Simulation summary

CsCrTe2 (R3m), neutral Te vacancy (site 1 of 2), 28-atom cell, from the pure elements / r²SCAN / formation energy: 2.22 eV
tetragonal Hg2SSe (I-42d, No. 122), neutral mercury monovacancy, 32-atom supercell, elemental reference states / AM05 (remark: doubtful: it includes the strain energy of another functional's geometry) / formation energy: 3.10 eV
triclinic AsSb2Te3Y6 (P-1, No. 2), neutral tellurium monovacancy (site 2 of 2), 36-atom supercell, elemental reference states / mBEEF (remark: doubtful: it includes the strain energy of another functional's geometry) / formation energy: 3.79 eV
tetragonal Pb3Se4Sn (I4/mmm, No. 139), neutral interstitial lithium atom, 32-atom supercell, elemental reference states / r2SCAN+rVV10 / formation energy: -0.36 eV
YScAs2O8 (I-4m2), neutral As vacancy (site 2 of 2), 36-atom cell, from the pure elements / r²SCAN / formation energy: 9.09 eV
Ir3CoSi2 (Pmc21), neutral Ir vacancy (next to 8 Ir and 5 Si), 24-atom cell, from the pure elements / HSE (remark: doubtful: it includes the strain energy of another functional's geometry) / formation energy: 1.25 eV
orthorhombic potassium tantalate (KTaO3) (Cmmm, No. 65), neutral tantalum monovacancy, 40-atom supercell, elemental reference states / GGA-PBEsol / formation energy: 13.68 eV
tugtupite (AlBeClNa4O12Si4), neutral silicon self-interstitial, 46-atom supercell, elemental reference states / SevenNet-0 (machine-learned potential) / formation energy: 3.91 eV
monoclinic CdPbS4Sn2 (Pm, No. 6), neutral sulfur monovacancy (next to 4 Pb and 2 Sn), 32-atom supercell, elemental reference states / PET-MAD-S 1.6 (machine-learned potential) (remark: doubtful: it includes the strain energy of another functional's geometry) / formation energy: 2.24 eV
In3Al2Sb5 (Cm), neutral In-on-Al antisite (site 1 of 2), 30-atom cell, from the pure elements / r2SCAN+rVV10 (remark: doubtful: it includes the strain energy of another functional's geometry) / formation energy: -0.07 eV
hexagonal Ga5InSr5 (P-6m2, No. 187), neutral gallium self-interstitial, 33-atom supercell, elemental reference states / PET-OMat-S (machine-learned potential) / formation energy: 0.73 eV
tetragonal MgRh2Ta (I4/mmm, No. 139), neutral magnesium monovacancy, 32-atom supercell, elemental reference states / HSE (remark: doubtful: it includes the strain energy of another functional's geometry) / formation energy: 2.29 eV